DFT results

Ca10N4SeS3 (P1, #1) was studied in HSE12s+SOC (remark: doubtful), where its directional harmonic mean hole mass ⟨1/m_h*⟩⁻¹ equals 0.752 m_0.
Within r²SCAN, a sheet of InGa2TeSe2 (+1% uniaxial strain in its plane, at right angles to a shortest lattice vector) is found to have a directional harmonic mean hole mass ⟨1/m_h*⟩⁻¹ of 0.256 m_0, an E(ε) − E(0) of 0.559 meV/atom and a uniaxial stress as force per unit width (positive for tension) of 0.594 N/m.
HgZnCdMgTe4 (Pmm2, #25) was studied in GGA-PBEsol, where its directional harmonic mean hole mass ⟨1/m_h*⟩⁻¹ equals 0.171 m_0.
barium zirconium titanium oxide (Ba3ZrTi2O9) (Pmm2, #25) (at 3 GPa) was studied in optB88-vdW (remark: doubtful), where its directional harmonic mean hole mass ⟨1/m_h*⟩⁻¹ equals 1.240 m_0.